Computed values

At the PET-OMat-S (machine-learned potential) level, orthorhombic LaNiAl₂ in Cmcm shows a modulus of rigidity (Hill average) of 37.74 GPa, a Young's modulus E in the Hill approximation of 97.32 GPa, a ν_VRH of 0.289, a longitudinal acoustic velocity (polycrystalline average) of 4.914 km s⁻¹, an aggregate shear-wave velocity VS of 2.676 km s⁻¹ and a Debye temperature derived from elastic moduli of 328.4 K. According to MACE-MPA-0+D3(BJ) (machine-learned potential), trigonal Li₂ThBr₆ in P3̄1m has a modulus of rigidity (Hill average) of 7.82 GPa, a Young's modulus E in the Hill approximation of 19.95 GPa, an elastic stiffness constant C11 of 35.04 GPa, an elastic stiffness constant C12 of 10.11 GPa, an elastic stiffness constant C13 of 5.55 GPa and an elastic stiffness constant C33 of 24.22 GPa.